Crystal; Space group; System; Theory; Remark; Vacuum work function [eV]; experimental value
Ta5W4Ru; P4/mmm; (110) surface, 4.5 Å film; HSE06 hybrid DFT; -; 4.67; -
HfGeTe; -; slab cut parallel to the (100) plane, ca. 10 Å thick, outermost germanium exchanged for tin; vdW-DF3-opt2; -; 4.47; -
NiAs-type titanium(II) selenide(11-20) surface; -; slab thickness = 10.1 Å; r2SCAN+SOC; -; 3.84; -
ordered Mg0.5Zn0.5Zr2(1 1 0) surface; P4/mmm; slab thickness = 4.4 Å; r2SCAN meta-GGA; -; 3.78; -
Pd6La2P(0001) surface; R-3m; slab thickness = 5.7 Å; DFT (PBEsol); -; 4.43; -
Ga2Ag3(0001) surface; R-3; slab thickness = 10.7 Å; r2SCAN+SOC; -; 4.01; -
Zr2VS4Te2; -; Cl substituting for Te (next to 2 V and 1 Zr) in a sheet, 1 in 6; r2SCAN meta-GGA; doubtful; 5.74; -
IrCr(1 1 0) surface; P4/mmm; slab thickness = 13.1 Å; DFT (PBEsol); doubtful; 5.01; -
TiGe(0 0 1) surface; Cmcm; slab thickness = 12.8 Å; HSE06 hybrid DFT; -; 3.94; -
WV8(1 0 1) surface; I4/mmm; slab thickness = 11.3 Å; HSE06 hybrid DFT; -; 3.80; -
epsilon-iron monosilicide(0 0 1) surface; P2_13; slab thickness = 8.8 Å; r2SCAN+rVV10; -; 4.47; -
AlCo2Ge2; -; slab cut parallel to the (0001) plane, about 9 Å thick, orientation given in the ordered crystal's axes, with tin in place of the outermost germanium; SCAN+rVV10; doubtful; 4.27; -
Nb6Ni7; R-3m; (10-11) surface, 12.4 Å film; HSE06 hybrid DFT; -; 4.11; -
HT-PtTiGe(0 0 1) surface; Pnma; slab thickness = 15.0 Å; r2SCAN+SOC; -; 4.44; -
AlMnTe4; P2/m; freestanding sheet, thickness 1 layer; optB88-vdW; -; 5.28; -
AlIrTh(10-10) surface; P-62m; slab thickness = 6.2 Å; r2SCAN meta-GGA; -; 2.73; -
manganese disulphide; -; neutral Va_Mn defect in a sheet, 36-atom supercell; r2SCAN meta-GGA; -; 6.17; -
CoTa4P(1 0 1) surface; P4/mcc; slab thickness = 7.7 Å; BEEF-vdW; -; 4.44; -
La4Ba2Sb3O2(1 0 1) surface; I4/mmm; slab thickness = 14.5 Å; DFT (PBEsol); -; 2.38; -
MnHf3N(1 1 0) surface; Cmcm; slab thickness = 6.2 Å; HISS; doubtful: this k-mesh is coarse for a metal; 3.30; -
Al5Ni(10-10) surface; P-3m1; slab thickness = 9.8 Å; HSE06 hybrid DFT; -; 4.05; -
GaInSeTe; -; Bi_Se defect in a sheet, substitution level 1/9; DFT-LDA; doubtful; 5.67; -
elemental manganese(0 1 0) surface; Cmcm; slab thickness = 13.7 Å; HSE06 hybrid DFT; -; 4.58; Mn (I-43m): work function = 3.83 eV (average of many determinations)
AgInBi; F-43m; (110) surface, 12.0 Å film; PBEsol+D3(BJ); -; 4.28; -